interstitial C at the coincidence interface of Al3Sc(111) with N-terminated WC-type TaN(0001), one solute atom per 0.87 nm², matched at 1:4 surface cells, rotated by 0°, TaN strained by -1.6% and -1.6%
functional: r2SCAN
remark: not checked against measurements; an idealized interface, with no sites tried inside the TaN
most negative segregation energy from an interstitial site in bulk Al3Sc (negative if segregation is favoured): -0.09 eV